DFT results

rev-vdW-DF2 gives W(NtBu)2(NMe2)2 adsorbed on bare TiN(100) (coverage 0.56 per nm², intact) a min. d(N–Ti), adsorbate N to surface Ti of 2.18 Å. scalar-relativistic MP2 gives the fluorine–calcium neutral-atom pair in isolation (lowest electronic state found, relative to the separate atoms) (remark: not checked against measurements) a two-body interaction energy at 1.5 Å separation of -2.166 eV and a two-body interaction energy at 1.6 Å separation of -3.926 eV. GGA-PBEsol predicts that HfO2 (polar orthorhombic Pca2₁) doped with Fe on 18.8% of the cation sublattice and charge-balanced by vacancies on 4.69% of O sites (stress-free, one quasi-random Hf26Fe6O61 cell, uniform polarization reversal with the polar and spacer layers swapping roles) (remark: not checked against measurements; an electronic state is unsure) has a ferroelectric switching barrier of 23.4 meV per formula unit, an E_reversed − E_initial (dopants fixed in place) of 12.1 meV per formula unit and a Ps = ΔP/2 along the c axis of 40.5 μC/cm2. GGA-PBEsol predicts that the band of the bend of CH bonded to two C and Hf (the 8th highest in wavenumber of 8 such; one mode per cell) at the reacting site after the step O-H* + Hf(MeCp)2Me(OMe) → O-Hf(MeCp)2(OMe)* + CH4 on hydroxylated α-Al2O3(0001), with 15.3 bridging OH per nm² (1.4 nm² cell) (remark: such values missed their lab check in r2SCAN+rVV10; the product may have lower forms) has a harmonic vibrational wavenumber ν̃ of 759 1/cm.